According to r²SCAN, Ag2MnSbS4 (Pmn21) has an Ag 4d orbital occupancy per atom of 9.8, a barycentre of the filled part of the Ag 4d band referenced to the Fermi energy of -3.39 eV, a Mn 3d orbital occupancy per atom of 5.3, a barycentre of the filled part of the Mn 3d band referenced to the Fermi energy of -2.89 eV, a Sb 5s orbital occupancy per atom of 1.7 and a barycentre of the filled part of the Sb 5s band referenced to the Fermi energy of -9.47 eV.